First-principles data

Compound & System & Method & Remark & ⁶⁷Zn NMR quadrupolar coupling parameter C_Q [MHz] & EFG asymmetry parameter η \\
\hline
low-density amorphous structure of InGaZnO4 at 5.53 grams per cubic centimetre & Zn atom (bonded to 4 O; 2.68 Å from the defect) at interstitial H (charge -1; as a hydroxyl; nearest metals Zn at 2.4 Å, Zn at 2.5 Å, Zn at 2.7 Å, In at 3.2 Å and Ga at 3.3 Å) & r²SCAN & such values missed their lab check; a learned potential made the glass; it may ionize in a larger cell; metals trap two of the electrons, and in HSE06 such forms are almost never as stable as charge +1; includes a lasting rearrangement of the glass & -12.0 & 0.74 \\